{"compound": "clean rutile SnO2(110) slab", "system": "ordered monolayer of the phosphonic acid C6H2F5O3P (R-PO(OH)2 → RPO3H* + H*, R = pentafluorophenyl, H* on a surface anion), 3.11 molecules per nm², 2 per cell", "method": "rev-vdW-DF2", "remark": "this kind of calculation missed its lab check; sensitive to the slab's thickness; protons moved, so the layer isn't quite the equation's product", "adlayer thickness from the outermost atom of the uncoated surface to that of the adsorbates, disregarding hydrogen [Å]": 6.4}
{"compound": "clean Pt(111)", "system": "ordered monolayer of the carboxylic acid C7H6O2 (R-COOH → RCOO* + ½ H2, R = phenyl), 5 molecules per nm², 2 per cell", "method": "rev-vdW-DF2", "remark": "this kind of calculation missed its lab check", "adlayer thickness from the outermost atom of the uncoated surface to that of the adsorbates, disregarding hydrogen [Å]": 7.0}
{"compound": "4H-SiC(0001), with one OH on each top Si atom", "system": "ordered monolayer of the silanetriol C7H10O3Si (O-H* + R-Si(OH)3 → O-Si(OH)2R* + H2O, R = benzyl), 3.49 molecules per nm², 2 per cell", "method": "rev-vdW-DF2", "remark": "this kind of calculation missed its lab check; on the hexagonally stacked one of this polytype's two terraces; the silanes aren't cross-linked", "adlayer thickness from the outermost atom of the uncoated surface to that of the adsorbates, disregarding hydrogen [Å]": 6.7}
{"compound": "bare Cu(100)", "system": "ordered monolayer of the phosphonic acid C6H2F5O3P (R-PO(OH)2 → RPO3H* + ½ H2, R = pentafluorophenyl), 3.16 molecules per nm², 2 per cell", "method": "rev-vdW-DF2", "remark": "this kind of calculation missed its lab check", "adlayer thickness from the outermost atom of the uncoated surface to that of the adsorbates, disregarding hydrogen [Å]": 8.3}
{"compound": "uncoated wurtzite-phase ZnO (10-10)", "system": "ordered monolayer of the carboxylic acid C7H6O2 (R-COOH → RCOO* + H*, R = phenyl, H* on a surface anion), 2.39 molecules per nm², 2 per cell", "method": "rev-vdW-DF2", "remark": "this kind of calculation missed its lab check", "adlayer thickness from the outermost atom of the uncoated surface to that of the adsorbates, disregarding hydrogen [Å]": 4.6}